Calculated properties

DD-r2SCAN predicts that substitutional selenium on the oxygen site in c-In2O3 (N↑ − N↓ equivalent to 0 μB at q = +2 and 1 μB at q = +1) (remark: one charge is never the lowest (negative U); from an extrapolated curve; such barriers missed their lab check, and real ones can be far lower) has a classical activation energy for electron capture at charge +2, from the CC diagram of 0.06 eV and a Marcus barrier for electron capture in charge state +2 of 0.06 eV.

RPBE ΔSCF on r2SCAN+rVV10 geometries gives an Al atom (bonded to O and 2 C, and to N of the surface) of intact adsorbed AlMe2(OiPr) on TiN(111) with NH adsorbed at 100% of the lattice positions that the next N atoms would occupy (at a coverage of 1.08/nm²) (remark: not checked against measurements; an idealized termination; the hole is probably overscreened in this small cell) a core-level Al 2p3/2 binding-energy shift (relative to Al bonded to O and 2 C in gaseous AlMe2(OiPr), after adding the adsorbate-free surface's work function) of -3.89 eV.

PBEsol ΔSCF on r2SCAN+rVV10 geometries predicts that a surface In atom (bonded to 3 P, and to C of the adsorbate; level with the adsorbate-free surface's top heavy atom) beside the adsorbed product of the step ZnEt2 → ZnEt* + Et* on clean InP(110) slab (at a coverage of 0.68/nm²) (remark: its lab check passed, but had no case like this; its calibration, in a metal, may not carry over; the product may have lower forms) has an E_B(In 3d5/2) (adsorbate-free surface E_vac = 0, calibrated to one experimental line) of 448.83 eV.

RPBE//r2SCAN+rVV10 predicts that the etch step (*O)2SiF2 + HF(g) + HF(g) → (*O)SiF3 + *OH + HF(g) (HF breaking the Si-O back bond, with a second HF as the proton's relay; once the site has reacted with 1 HF) on α-SiO2 (cristobalite) (101) functionalized with 4.9 NH2 groups per nm² (A_cell = 1.63 nm²) (remark: r2SCAN+rVV10 missed its lab check on barriers; a higher saddle may lie on the way; the surface is metastable, as it has a lower form) has an energy barrier from the adsorbed reactants to the transition state of 1.64 eV, a transition-state energy minus the sum of the isolated reactant energies of 0.98 eV and a backward barrier from the surface-bound products of 0.92 eV.

transition-state theory on HSE06-D3(BJ)//r2SCAN+rVV10 gives the reaction Si2H6(g) → SiH3* + SiH3* (dissociative adsorption; SiH3 goes to the In adatom and SiH3 to the In rest atom) at an adatom and the nearest rest atom (bare In and bare In) on clean InN(0001) 2x2, In adatom model (in-plane supercell area 1.30 nm²) (remark: r2SCAN+rVV10 missed its lab check on barriers; a lower path may exist; its electronic state is in doubt) a log10 of the rate in s⁻¹ per unoccupied site for gas-phase reactant at 1 Torr crossing the barrier at 400 °C of 0.3, a log10 of the rate in s⁻¹ per unoccupied site for gas-phase reactant at 1 Torr crossing the barrier at 550 °C of 0.8 and a log10 of the rate in s⁻¹ per unoccupied site for gas-phase reactant at 1 Torr crossing the barrier at 700 °C of 1.1.

HSE06 predicts that a complex of substitutional arsenic on the silicon site and substitutional vanadium on the silicon site in 4H-SiC (4H polytype, charge +1, spin 1/2, on the hexagonal site of Si and the quasi-cubic site of Si, about Cs symmetry, nucleus: C with 2 Si at 1.90 Å, 1 As at 1.91 Å and 1 V at 2.02 Å, 2.02 Å from the atom with the most spin) has an A_iso(¹³C) of -21.2 MHz, a dipolar ¹³C hyperfine coupling constant T (A∥ = a_iso + 2T) of 0.68 MHz, an integrated spin magnetization in the atom's Voronoi volume of -0.009 electrons, a net s-electron spin within the atom's projector augmented-wave sphere of -0.003 electrons and a site-projected net spin of p character (PAW sphere) of -0.019 electrons.

r2SCAN+rVV10 predicts that monoclinic (P21/c) ZrO2 with Ba on 3.12% of the cation sites and Mo on 3.12% of the cation sites (stress-free, one quasi-random Zr30BaMoO64 cell) has a CN_eff(O) of 3.3 and an average bond distance of O to its bonded neighbors of 2.135 angstrom.

G0W0@ωB97X-D3(BJ)//ωB97X-D3(BJ) predicts that gaseous Ir(EtCp)(CO)2 (name: dicarbonyl(ethylcyclopentadienyl)iridium) (remark: not checked against measurements) has an ionization energy of occupied level 7, counted from the highest, degenerate levels grouped of 12.7 eV, an ionization energy of occupied level 8, counted from the highest, degenerate levels grouped of 13.0 eV, an ionization energy of occupied level 9, counted from the highest, degenerate levels grouped of 13.8 eV, an ionization energy of occupied level 10, counted from the highest, degenerate levels grouped of 14.3 eV, an ionization energy of occupied level 11, counted from the highest, degenerate levels grouped of 15.0 eV and an ionization energy of occupied level 12, counted from the highest, degenerate levels grouped of 15.0 eV.

r2SCAN+rVV10 predicts that the band of the Si-O stretch of O bonded to two Hf and Si (mixed with the skeletal bend at Si bonded to three C and O; one mode per cell) at the reacting site after the step SiMe3Cl → SiMe3* + Cl* on clean monoclinic HfO2(-111) surface (1.3 nm² per periodic cell) (remark: such values missed their lab check in r2SCAN+rVV10; the product may have lower forms) has a harmonic vibrational frequency of 880 1/cm and a harmonic freq. (deuterated, H → D) of 865 1/cm.

r2SCAN+rVV10 gives a Pca2_1 ZrO2(001) ferroelectric capacitor with IrAl(110) top and bottom electrodes in short circuit (8 cation planes thick, CsCl-type IrAl strained to fit the film, abrupt single-domain model, polarization counted from cubic fluorite, polarized from bottom to top, with one O moved from the film's outermost layer into the electrode at the bottom interface, one per 80 Å², neutral cell, planes counted from the interface that the polarization points away from) (remark: not checked against measurements; an electrode reconstructed) a shift of the local bands in cation layer 7 caused by the defect, measured from the Fermi energy of -0.04 eV and a shift of the local bands in cation layer 8 caused by the defect, measured from the Fermi energy of -0.01 eV.

r2SCAN+rVV10 gives a single Nb_ad on clean NiSi(010) (standard Pnma setting, b shorter than a and c) (remark: this method missed its lab check on barriers; the adatom is only metastable, as it can enter the surface; probably depends on the cell's size; the thin slab distorts; the surface is metastable, as it has a lower form) a hopping diffusion barrier along the second easiest direction of 2.543 eV.

rev-vdW-DF2 gives cyclo-C(O)CHCH2CHCHCHCHCH adsorbed on Rh(100) a smallest bond length between O of the adsorbate and Rh of the surface of 2.13 angstrom, a smallest bond length between C of the adsorbate and Rh of the surface of 2.10 angstrom, an oxygen–carbon bond length in the adsorbate of 1.36 angstrom and a longest C-C bond length in the adsorbate of 1.52 angstrom.

optB88-vdW//rev-vdW-DF2 predicts that SiFCH3* on Si-terminated ZrSi2(021) (c < a < b) (remark: the same calculation in rev-vdW-DF2 missed its lab check) has a reaction energy of formation from gaseous CH4, SiH4, HF and H2 of -1.77 eV.

r²SCAN predicts that an O atom (bonded to 2 In and 1 Ga; to 3 In and 1 Ga without the defect; 2.39 Å from the defect) at interstitial H (charge -1; as a hydroxyl; nearest metals In at 2.5 Å, Zn at 2.7 Å, Zn at 2.7 Å, In at 3.6 Å and Ga at 3.6 Å) in low-density amorphous structure of InGaZnO4 at 4.75 grams per cubic centimetre (remark: such values missed their lab check; a learned potential made the glass; metals trap two of the electrons, and in HSE06 such forms are almost never as stable as charge +1; the sign means little, as η is near 1) has a nuclear quadrupole coupling constant C_Q of ¹⁷O of -3.38 MHz and a quadrupolar asymmetry of 0.90.

r2SCAN ΔSCF on r2SCAN+rVV10 geometries predicts that a C atom (bonded to H and 2 C; C-C 1.41 Å; one of 4 alike) of intact adsorbed aniline on AlN(0001) with a 3:4 ratio of adsorbed F to top-layer Al (at a coverage of 1.00/nm²) (remark: its lab check passed, but had no case like this; the slab has an unscreened polarization field; the slab's own field lowers the top's lines by roughly 0.55 eV against the substrate's; a bond of the surface opens) has an E_B(C 1s) (adsorbate-free surface E_vac = 0, calibrated to one experimental line) of 291.20 eV.

transition-state theory with Eckart tunneling on ωB97M-V//ωB97X-D3(BJ) predicts that the gas-phase ligand exchange Cu(P(CH3)3)(acac) + SiH3N(CH3)2 → Cu(N(CH3)2)(P(CH3)3) + SiH3OC(CH3)(CHC(CH3)(O)) (acac: acetylacetonate) (remark: not checked against measurements; in ωB97M-V at 300 °C it's limited by the products' separation, so only an upper bound) has a log₁₀ reaction probability per collision (100 °C, high-pressure limit) of -16.6, a log₁₀ reaction probability per collision (200 °C, high-pressure limit) of -13.1, a log₁₀ reaction probability per collision (300 °C, high-pressure limit) of -10.9 and a log₁₀ reaction probability per collision (400 °C, high-pressure limit) of -9.9.

ωB97M-V//r2SCAN+rVV10 predicts that the ligand transfer O* + TiF4 → O-TiF3* + F*, which hands F to a top Al atom (originally bonded to 3 O) on a-Al2O3 surface, no adsorbates (1.11 nm² slab cell) (remark: not checked against measurements; one patch of a glass that a learned potential made) has an adsorption energy before reaction (negative if bound) of -2.62 eV.

rev-vdW-DF2 on r2SCAN+rVV10 geometries predicts that one NO molecule in amorphous TiSi2O6 (at one cell's bottleneck, in a ring of 2 Ti, 4 Si and 6 O atoms, centred 1.88 Å from the nearest atom of the undisturbed glass, closest contact N to O 2.46 Å) (remark: not checked against measurements; a learned potential made the glass; the search can miss sites where the gas takes an electron or reacts) has an activation energy for permeation, from the gas phase to the top of the easiest path through the glass of 0.84 eV.

DD-r2SCAN gives substitutional chromium on the hafnium site in ordered Hf0.5Zr0.5O2 (space group Pc, no. 7) (N↑ − N↓ equivalent to 1 μB at q = +1 and 2 μB at q = 0) (remark: such values missed their lab check) a lattice relaxation energy in charge state +1, starting from the relaxed structure of charge state 0 of 1.12 eV, a HR factor, q = +1, starting at the q = 0 geometry of 31, an effective phonon energy at charge +1, +1/0 configuration coordinate of 30 meV, a lattice relaxation energy in charge state 0, starting from the relaxed structure of charge state +1 of 1.34 eV, a HR factor, q = 0, starting at the q = +1 geometry of 39 and an effective phonon energy at charge 0, +1/0 configuration coordinate of 29 meV.

PBE0-D3(BJ)//ωB97X-D3(BJ) predicts that the gas-phase reaction CoCl2 + HCOOH → Co(HCOO)Cl + HCl (remark: the same calculation in ωB97M-V missed its lab check on transition metals' reaction enthalpies) has a molar reaction enthalpy Δ_rH at T = 298 K of 4.3 kJ mol⁻¹.

ωB97X-D3(BJ) predicts that the reactant complex of the gas-phase abstraction Ru(EtCp)(dmpd) + F → Ru(cyclo[C(CHCH3)CHCHCHCH])(dmpd) + HF (doublet; dmpd: 2,4-dimethylpentadienyl) has an entropy change from the isolated reactants at 298 K and 1 bar of -109.7 J/(mol K), a r(Ru–F) for the extra bond linking the two reactants of 1.97 angstrom, a Ru-F Mayer bond order (extra bond between the reactants) of 0.63, a total Hirshfeld charge of the reactant 1 fragment of 0.35 e and a net spin population (α − β) on the first reactant moiety of 0.92.

r2SCAN+rVV10 gives SnS2 (space group P-3m1, no. 164) (1T polytype, shearing of (0001) planes in the [-1100] direction, other stresses allowed to relax) (remark: the indices depend on the axes' setting, which may be turned 180° about c from the usual one) a strain normal to the shear plane at 14% shear strain of 4.9 % and a strain normal to the shear plane at 17.5% shear strain of 7.0 %.

r²SCAN predicts that an O atom (bonded to 2 In, 1 Ga and 1 Zn; 3.83 Å from the defect) at interstitial H (charge +1; as a hydroxyl; nearest metals Zn at 2.5 Å, In at 2.6 Å, Zn at 2.7 Å, Ga at 2.9 Å and Zn at 2.9 Å) in amorphous oxide with a metal composition of In:Ga:Zn = 2:1:1 (remark: not checked against measurements; a learned potential made the glass; includes a lasting rearrangement of the glass; without the cell's charged background, about 0.2 eV higher per unit of positive charge; with the core hole its sign may differ) has an initial-state O 1s binding energy relative to the average for oxygen in the defect-free film of 0.43 eV and a ΔE_B(O 1s, initial state) with respect to the same site in the defect-free cell of 0.04 eV.

binary-encounter-Bethe (BEB) theory on G0W0 levels//ωB97X-D3(BJ) predicts that gaseous ZrCl (name: zirconium monochloride) (remark: not checked against measurements; a ground state's spin is unsure) has a total EI cross section (50 eV) of 10.7 Å², a total EI cross section (70 eV) of 10.5 Å², a total EI cross section (100 eV) of 9.73 Å², a total EI cross section (200 eV) of 7.25 Å², a total EI cross section (500 eV) of 4.07 Å² and a total EI cross section (1000 eV) of 2.42 Å².

binary-encounter-Bethe (BEB) theory on Hartree-Fock orbitals with an ωB97M-V threshold predicts that gaseous BH2F (name: fluoroborane) (remark: this method missed its lab check) has a peak electron-impact total ionization cross section (TICS) of 3.35 Å².

r2SCAN ΔSCF on r2SCAN+rVV10 geometries gives a surface Cu atom (bonded to 9 Cu, and to Sc of the adsorbate; level with the adsorbate-free surface's top heavy atom) beside intact adsorbed ScCp3 on clean (111) surface of copper (at a coverage of 1.14/nm²) (remark: its lab check passed, but had no case like this; partly dissociated, with a bond stretched by over 18%) a binding energy of the Cu 2p3/2 photoemission line (zero at the Fermi level, calibrated using one measured line) of 932.64 eV, a XPS chemical shift of Cu 2p3/2 from the substrate component of -0.16 eV, an initial-state component of the Cu 2p3/2 binding energy shift with respect to the substrate line of -0.18 eV and a final-state contribution to the Cu 2p3/2 core-level shift relative to the substrate peak of 0.02 eV.

HSE06 predicts that palladium in an interstitial position in argutite (GeO2) (remark: a further charge may be stable; a lower state may be missing; this method missed its lab check) has a most positive thermodynamically stable charge state of 4 e and a q_min (lowest stable charge state) of 0.00 e.

HSE06 gives a missing oxygen atom with 2 added hydrogen atoms near the interface of o-Hf0.5Zr0.5O2(100) on a-SiO2 (0.6 Å from interface 1 on the amorphous SiO2 side) (remark: one site in one model; not checked against measurements) a binding energy against dissociation into 2 free H atoms (positive = bound), with charge +1 conserved of 5.10 eV, a binding energy against dissociation into 2 free H atoms (positive = bound), with charge 0 conserved of 4.76 eV and a binding energy (positive if bound) relative to 2 free H atoms (Fermi level at the CBM of orthorhombic Hf0.5Zr0.5O2) of 4.76 eV.

DD-r2SCAN predicts that a complex of substitutional selenium and substitutional tellurium in diamond cubic Si (N↑ − N↓ equivalent to 0 μB at q = +2 and 1 μB at q = +1) (remark: such values missed their lab check) has a lattice relaxation energy in charge state +2, starting from the relaxed structure of charge state +1 of 0.04 eV, a HR factor, q = +2, starting at the q = +1 geometry of 2.1, an effective phonon energy at charge +2, +2/+1 configuration coordinate of 19 meV, a lattice relaxation energy in charge state +1, starting from the relaxed structure of charge state +2 of 0.04 eV, a HR factor, q = +1, starting at the q = +2 geometry of 2.0 and an effective phonon energy at charge +1, +2/+1 configuration coordinate of 19 meV.

RPBE on rescaled r2SCAN geometries predicts that one S atom captured by the N monovacancy in TaN (space group P-62m, no. 189) (S with 5 Ta and 2 N neighbors) (remark: not checked against measurements; the small cell strains the interstitial, raising its energy) has a vacancy trapping energy of interstitial sulfur neglecting zero-point energy (positive when trapping is favorable) of 3.62 eV and a trapping energy of interstitial sulfur at the vacancy (positive if trapping is favourable, including r2SCAN zero-point energy) of 3.62 eV.

r²SCAN predicts that substitutional chromium on the molybdenum site in MoP (space group P-6m2, no. 187) (chemical-potential range limited by precipitation of the pure elements or by vacancies forming spontaneously, without other compounds as competing phases) (remark: not checked against measurements) has a Cr impurity formation energy in the Mo-rich limit, referenced to bulk Cr of 0.88 eV and a Cr impurity formation energy in the P-rich limit, referenced to bulk Cr of -0.53 eV.

LC-ωPBE-D3(BJ)/SMD//B3LYP-D4 gives Si-Si bond cleavage in Si(SiH3)(OH)2-SiH3 (a cluster model of silicon) by F⁻ in aqueous solution (1 further explicit water, etchant at 1 mol/L, associative path) (remark: this method missed its lab check; with so few waters the barrier may be far off) a Gibbs free energy barrier at 25 °C (largest rise from the reactants or any preceding minimum) of 27.0 kJ mol⁻¹ and a log₁₀(k_TST/s⁻¹) per bond (25 °C, [etchant] = 1 M) of 8.1.